First-principles data

Formula	Method	Remark	Result
Pnma SrIn$_2$O$_4$(100) on a P$\bar{3}$m1 Er$_2$O$_2$Se(0001) substrate	r2SCAN+rVV10 with HSE06 band edges	4f levels left out	valence band discontinuity ΔE$_v$ (positive if higher in SrIn$_2$O$_4$) -2.61 eV; conduction band discontinuity ΔE$_c$ (positive if higher in SrIn$_2$O$_4$) -2.10 eV
Pca21 Bi2MoO6(110) on F-43m GaAs(100), fit 2	r2SCAN+rVV10 with HSE06 band edges	-	valence band discontinuity ΔE$_v$ (positive if higher in Bi$_2$MoO$_6$) -2.85 eV; conduction band discontinuity ΔE$_c$ (positive if higher in Bi$_2$MoO$_6$) -1.11 eV
P6$_3$/mmc WSe$_2$(0001) on a Fd$\bar{3}$m Ge(100) substrate	r2SCAN+rVV10 with HSE06 band edges	-	valence band discontinuity ΔE$_v$ (positive if higher in WSe$_2$) -0.955 eV; conduction band discontinuity ΔE$_c$ (positive if higher in WSe$_2$) -0.210 eV
Pnma YF$_3$(101) on a Fm$\bar{3}$m CaF$_2$(111) substrate	r2SCAN+rVV10 with HSE06 band edges	-	valence band discontinuity ΔE$_v$ (positive if higher in YF$_3$) -0.726 eV; conduction band discontinuity ΔE$_c$ (positive if higher in YF$_3$) 0.0950 eV
R3m GeTe(11$\bar{2}$0) on an I$\bar{4}$2d CaGeN$_2$(100) substrate	r2SCAN+rVV10 with HSE06 band edges	-	valence band discontinuity ΔE$_v$ (positive if higher in GeTe) 1.46 eV; conduction band discontinuity ΔE$_c$ (positive if higher in GeTe) -1.85 eV
Fm-3m Rb2PtCl6(100) on Pm-3m RbCaF3(100)	r2SCAN+rVV10 with HSE06 band edges	-	valence band discontinuity ΔE$_v$ (positive if higher in Rb$_2$PtCl$_6$) 1.84 eV; conduction band discontinuity ΔE$_c$ (positive if higher in Rb$_2$PtCl$_6$) -3.86 eV
Pnma SrCaSn(101) on a Fm$\bar{3}$m BaSe(100) substrate	r2SCAN+rVV10 with HSE06 band edges	-	valence band discontinuity ΔE$_v$ (positive if higher in SrCaSn) 2.32 eV; conduction band discontinuity ΔE$_c$ (positive if higher in SrCaSn) 0.267 eV
F$\bar{4}$3m AlSb(110) on a P4$_2$/ncm AuI(001) substrate, coincidence cell 2	r2SCAN+rVV10 with HSE06 band edges	-	valence band discontinuity ΔE$_v$ (positive if higher in AlSb) 0.228 eV; conduction band discontinuity ΔE$_c$ (positive if higher in AlSb) -0.319 eV
C2/c V$_2$Se$_9$(110) on a Pnma Sb$_2$S$_3$(100) substrate	r2SCAN+rVV10 with HSE06 band edges	-	valence band discontinuity ΔE$_v$ (positive if higher in V$_2$Se$_9$) 0.474 eV; conduction band discontinuity ΔE$_c$ (positive if higher in V$_2$Se$_9$) 0.223 eV
F$\bar{4}$3m BeSe(110) on a F$\bar{4}$3m CdTe(110) substrate	r2SCAN+rVV10 with HSE06 band edges	-	valence band discontinuity ΔE$_v$ (positive if higher in BeSe) -0.776 eV; conduction band discontinuity ΔE$_c$ (positive if higher in BeSe) 1.27 eV
Fm-3m NdN(100) on Fm-3m Xe(111)	r2SCAN+rVV10 with HSE06 band edges	4f levels left out	valence band discontinuity ΔE$_v$ (positive if higher in NdN) 4.72 eV; conduction band discontinuity ΔE$_c$ (positive if higher in NdN) -1.76 eV
Cmc2$_1$ Cs$_2$Se$_3$(010) on a Fd$\bar{3}$m Si(110) substrate, coincidence cell 2	r2SCAN+rVV10 with HSE06 band edges	-	valence band discontinuity ΔE$_v$ (positive if higher in Cs$_2$Se$_3$) -0.798 eV; conduction band discontinuity ΔE$_c$ (positive if higher in Cs$_2$Se$_3$) -0.275 eV